reaction Rh(acac)(cod)* + O* → Rh(acac)* + cyclo[CH(O)CH2CH2CHCHCH2CH2CH]* on Rh(211), acac: acetylacetonate, cod: 1,5-cyclooctadiene | harmonic transition-state theory on optB88-vdW//rev-vdW-DF2 (remark: the same calculation in rev-vdW-DF2 missed its lab check on barriers; the saddle is only one stage's, and another may be higher; a much lower path may exist; DFT didn't follow the whole path) | 200 °C forward rate constant per site at unit coverages, log10(k/s⁻¹) -17.3 | 300 °C forward rate constant per site at unit coverages, log10(k/s⁻¹) -12.1 | 400 °C forward rate constant per site at unit coverages, log10(k/s⁻¹) -8.5 | log10 k_b (s⁻¹ per site, unit coverages) at 300 °C -14.6
step from cyclo[CH(O)CH2CHCHCHCH]* and O* (initial state) to cyclo[CCHCH2CH(O)CHCH]* and OH* (final state) on the Ru(10-15) facet | harmonic transition-state theory on optB88-vdW//rev-vdW-DF2 (remark: the same calculation in rev-vdW-DF2 missed its lab check on barriers) | 200 °C forward rate constant per site at unit coverages, log10(k/s⁻¹) -1.0 | 300 °C forward rate constant per site at unit coverages, log10(k/s⁻¹) 1.4 | 400 °C forward rate constant per site at unit coverages, log10(k/s⁻¹) 3.2 | log10 k_b (s⁻¹ per site, unit coverages) at 300 °C 5.9
reaction Ni(tmeda)* → Ni(CH3N(CH3)CH2CHN(CH3)CH3)* + H* on Ni(111), tmeda: tetramethylethylenediamine | harmonic transition-state theory on rev-vdW-DF2 (remark: this method missed its lab check on barriers; the barrier may be too low, as DFT didn't follow the whole path) | log10(k_1/s⁻¹), forward step, T = 200 °C -0.6 | log10(k_1/s⁻¹), forward step, T = 300 °C 1.9 | log10(k_1/s⁻¹), forward step, T = 400 °C 3.7 | log10 k_b (s⁻¹ per site, unit coverages) at 300 °C 3.6
reaction star-C4* → CCC* + C* on Al/Ni-terminated NiAl(110), star-C4: three bare carbon atoms around a fourth | harmonic transition-state theory on RPBE//rev-vdW-DF2 | log10(k_1/s⁻¹), forward step, T = 200 °C 4.7 | log10(k_1/s⁻¹), forward step, T = 300 °C 6.2 | log10(k_1/s⁻¹), forward step, T = 400 °C 7.3 | log10 k_b (s⁻¹ per site, unit coverages) at 300 °C -4.4
SiCl2CH2CHCH2* → SiClCH2CHCH2* + Cl* on Ni/Si-terminated NiSi(111) | harmonic transition-state theory on r2SCAN+rVV10//rev-vdW-DF2 (remark: the same calculation in rev-vdW-DF2 missed its lab check on barriers) | log10(k_1/s⁻¹), forward step, T = 200 °C 11.9 | log10(k_1/s⁻¹), forward step, T = 300 °C 12.1 | log10(k_1/s⁻¹), forward step, T = 400 °C 12.3
the reaction SiClN(C(CH3)(NCH3))(CH3)* → Me-amd* + SiCl* on Si-terminated NiSi2(111), Me-amd: N,N'-dimethylacetamidinate | harmonic transition-state theory on rev-vdW-DF2 (remark: this method missed its lab check on barriers) | log10(k_1/s⁻¹), forward step, T = 200 °C 4.0 | log10(k_1/s⁻¹), forward step, T = 300 °C 5.6 | log10(k_1/s⁻¹), forward step, T = 400 °C 6.7 | log10 k_b (s⁻¹ per site, unit coverages) at 300 °C 6.4
the reaction CCCCC* → CCC* + C2* on Al-terminated RuAl(100) | harmonic transition-state theory on r2SCAN+rVV10//rev-vdW-DF2 (remark: the same calculation in rev-vdW-DF2 missed its lab check on barriers) | log10(k_1/s⁻¹), forward step, T = 200 °C -1.5 | log10(k_1/s⁻¹), forward step, T = 300 °C 1.0 | log10(k_1/s⁻¹), forward step, T = 400 °C 2.8 | log10 k_b (s⁻¹ per site, unit coverages) at 300 °C 6.8
reaction Ir(C2H4)(acac)* → Ir(acac)* + C2H4* on Ir(211), acac: acetylacetonate | harmonic transition-state theory on optB88-vdW//rev-vdW-DF2 (remark: the same calculation in rev-vdW-DF2 missed its lab check on barriers; DFT didn't follow the whole path) | log10(k_1/s⁻¹), forward step, T = 200 °C 9.1 | log10(k_1/s⁻¹), forward step, T = 300 °C 9.7 | log10(k_1/s⁻¹), forward step, T = 400 °C 10.1 | log10 k_b (s⁻¹ per site, unit coverages) at 300 °C 7.3
elementary step Al(C2H5)Cl2* → AlCl2* + C2H5* on θ-CuAl2(001) with Al termination | harmonic transition-state theory on optB88-vdW//rev-vdW-DF2 (remark: the same calculation in rev-vdW-DF2 missed its lab check on barriers) | log10(k_1/s⁻¹), forward step, T = 200 °C 4.7 | log10(k_1/s⁻¹), forward step, T = 300 °C 6.0 | log10(k_1/s⁻¹), forward step, T = 400 °C 6.9 | log10 k_b (s⁻¹ per site, unit coverages) at 300 °C 6.5 | log10 of the reaction probability per gas-surface collision at 300 °C 0.0
breakup of surface-bound Ti(CH3)2 into surface-bound Ti(CH2)(CH3) and H fragments on (021)-oriented, Si-terminated C49 TiSi2 (crystal axes chosen so that a < c < b) | harmonic transition-state theory on r2SCAN+rVV10//rev-vdW-DF2 (remark: the same calculation in rev-vdW-DF2 missed its lab check on barriers; a bond is so stretched that an adsorbate may be little more than its pieces; the barrier may be far too high, as the path may not begin at the reactant's lowest pose) | log10(k_1/s⁻¹), forward step, T = 200 °C 6.4 | log10(k_1/s⁻¹), forward step, T = 300 °C 7.6 | log10(k_1/s⁻¹), forward step, T = 400 °C 8.4
CH3* → CH2* + H* on CH3-precovered Mo(110) (7.1 CH3/nm²), in-plane cell area 1.12 nm² | harmonic transition-state theory on r2SCAN+rVV10//rev-vdW-DF2 (remark: the same calculation in rev-vdW-DF2 missed its lab check on clean surfaces' barriers) | log10(k_1/s⁻¹), forward step, T = 200 °C 7.8 | log10(k_1/s⁻¹), forward step, T = 300 °C 8.7 | log10(k_1/s⁻¹), forward step, T = 400 °C 9.4
*CoI2 → *CoI + *I over Co(0001) | harmonic transition-state theory on rev-vdW-DF2 (remark: this method missed its lab check on barriers; no saddle was found on the path) | log10(k_1/s⁻¹), forward step, T = 200 °C 11.3 | log10(k_1/s⁻¹), forward step, T = 300 °C 11.7 | log10(k_1/s⁻¹), forward step, T = 400 °C 12.0 | log10 k_b (s⁻¹ per site, unit coverages) at 300 °C 12.1